First-principles data

When vanadium at the Ta position in PdTa (P4/nmm, No. 129) (substitution level 1/16) is calculated with GGA-PBEsol, the substitution energy is 0.52 eV. We ran MACE-MPA-0 (machine-learned potential) on O at the S position in stannite-type CZGS (substitution level 1/16) and found that its substitution energy is -0.91 eV. We ran GGA-PBEsol on Ni at the Ag position in Cu2AgPt (P4/mmm, No. 123) (substitution level 1/8) and found that its substitution energy is 0.41 eV. When K at the Ba position in La2MgBaO5 (Immm, No. 71) (substitution level 1/5) is calculated with GGA-PBEsol (remark: doubtful: it relaxed to a cell whose proportions differ from the given one's by over 8%), the substitution energy is 3.70 eV. When Al at the Ga position in GaNb6Ti (Amm2, No. 38) (substitution level 1/4) is calculated with GGA-PBEsol, the substitution energy is 0.15 eV. When Sc at the Lu position in M-fergusonite lutetium niobate (substitution level 1/4) is calculated with GGA-PBEsol, the substitution energy is 0.54 eV. We ran optB88-vdW on In at the Sn position in SnPd5P (P4/mmm, No. 123) (substitution level 1/4) (remark: doubtful: it includes the strain energy of another functional's geometry) and found that its substitution energy is -0.67 eV. We ran HSE06+D3(BJ) on Nb at the S position in SO3 (sulphur trioxide) (P21/c, No. 14) (substitution level 1/8) (remark: doubtful: it includes the strain energy of another functional's geometry) and found that its substitution energy is -2.47 eV. When Sb substituting for Se in Cu3AsSe4 (P-43m) (1 in 16) is calculated with GGA-PBEsol, the substitution energy is 0.86 eV. When Ag at the Cu position in Cu2SrO2 (I41/amd, No. 141) (substitution level 1/12) is calculated with SevenNet-0 (machine-learned potential), the substitution energy is 0.56 eV. When Ni at the Ir position in Ir3Zr5 (P63/mcm, No. 193) (substitution level 1/12) is calculated with PET-OMat-S (machine-learned potential), the substitution energy is 1.26 eV. We ran GGA-PBEsol on Hf at the Ta position in WTaGe (P31m, No. 157) (substitution level 1/9) and found that its substitution energy is -0.62 eV. We ran vdW-DF-cx on In at the Zn position in ZnPdLaGe2 (I-4m2, No. 119) (substitution level 1/5) (remark: doubtful: it includes the strain energy of another functional's geometry) and found that its substitution energy is 0.56 eV. We ran PET-OMat-S (machine-learned potential) on Fe at the Bi position (9-fold site) in Bi3La7N2 (I4/mmm, No. 139) (substitution level 1/6) and found that its substitution energy is 3.48 eV. We ran PET-OMat-S (machine-learned potential) on Cu substituting for Pt (site 3 of 5) in RuPt12Pd3 (P4/mmm) (1 in 24) and found that its substitution energy is -0.26 eV. When Se at the Te position (next to 1 Be) in Cd4BeTe5 (Cm, No. 8) (substitution level 1/15) is calculated with LDA (remark: doubtful: it includes the strain energy of another functional's geometry), the substitution energy is -0.43 eV. When As at the Sn position (site 2 of 4) in Sn7Ru2La3 (P2/m, No. 10) (substitution level 1/14) is calculated with r²SCAN, the substitution energy is -0.47 eV. When Al at the Ge position in Sc2GeTe4 (C2/m, No. 12) (substitution level 1/5) is calculated with LDA, the substitution energy is -0.46 eV. When Sn at the Sb position in Ga4GeSb2Te (I-42m, No. 121) (substitution level 1/10) is calculated with LDA (remark: doubtful: it includes the strain energy of another functional's geometry), the substitution energy is 0.58 eV. We ran LAK on Pb at the In position in wolframite-type indium vanadate (P2/c, No. 13) (substitution level 1/4) (remark: doubtful: it includes the strain energy of another functional's geometry) and found that its substitution energy is 2.38 eV. When Ca at the Ba position (8-fold site) in monoclinic barium orthotitanate (substitution level 1/8) is calculated with GGA-PBEsol, the substitution energy is 0.10 eV. We ran r²SCAN+D3(BJ) on Bi at the Ru position in RuCaSr2O6 (P21/c, No. 14) (substitution level 1/4) (remark: doubtful: it includes the strain energy of another functional's geometry) and found that its substitution energy is 1.05 eV. When Ag substituting for Pd in Cs2PdSb2 (C2/c) (1 in 6) is calculated with TM (remark: doubtful: it includes the strain energy of another functional's geometry), the substitution energy is 0.95 eV. When In at the Sn position (site 1 of 3) in Sn3Ge13 (Cm, No. 8) (substitution level 1/6) is calculated with r²SCAN, the substitution energy is 0.26 eV. We ran GGA-PBEsol on Sc at the Mo position in cubic MoBaO3 (substitution level 1/8) (remark: doubtful) and found that its substitution energy is -4.32 eV. When Ga at the Zn position in Zn2PtTi5 (C2/m, No. 12) (substitution level 1/8) is calculated with HSE, the substitution energy is -0.82 eV. When As at the S position (site 3 of 6) in Zn3Cd2MgS6 (P3m1, No. 156) (substitution level 1/24) is calculated with r²SCAN+D4 (remark: doubtful: it includes the strain energy of another functional's geometry), the substitution energy is 2.63 eV. We ran r²SCAN+rVV10 on Cd at the Ni position in nickel(II) orthosilicate spinel (substitution level 1/8) (remark: doubtful: it includes the strain energy of another functional's geometry) and found that its substitution energy is 0.70 eV. We ran GGA-PBEsol on Na at the Li position (3-fold site) in TiLi2TeO6 (R3, No. 146) (substitution level 1/8) and found that its substitution energy is 0.94 eV. We ran vdW-DF2 on Nb substituting for Sc in ScPtGa (P-6m2) (1 in 12) (remark: doubtful: it includes the strain energy of another functional's geometry) and found that its substitution energy is 1.53 eV. When Sc at the Pt position in Al3Pt2 (P-3m1, No. 164) (substitution level 1/18) is calculated with AM05 (remark: doubtful: it includes the strain energy of another functional's geometry), the substitution energy is 3.75 eV. When In at the Ga position in GaZnIr2 (Fm-3m, No. 225) (substitution level 1/8) is calculated with HSE, the substitution energy is 1.16 eV.